DFT results

HSE06 on r2SCAN geometries run on amorphous InGaZnO4 with a low mass density of 5.53 g cm⁻³, O atom (bonded to 2 Ga and 1 Zn; 2.89 Å from the defect) at interstitial H (charge +1; as a hydroxyl; nearest metals Ga at 2.3 Å, Zn at 2.6 Å, Zn at 2.7 Å, Ga at 2.9 Å and In at 3.1 Å) (remark: such values missed their lab check; a learned potential made the glass) finished: ¹⁷O quadrupolar coupling constant C_Q = 5.39 MHz